Simulation summary

PBEsol on r2SCAN+rVV10 geometries run on a free-standing (100) film of 6 cation layers cut from α-PbO2-type (Pbcn) TiO2, indexed on a 4.5 × 5.5 × 4.9 Å cell, with 1 H2O taken up on each face per 27 Å² cell (remark: not checked against measurements; these methods wrongly put other TiO2 phases below rutile) finished: 0 K formation energy E_f relative to bulk rutile (P42/mnm) and H2O(g) = 112.1 meV per cation, total energy of the uncleaved crystal relative to that of bulk rutile (space group P42/mnm) = -23.0 meV per cation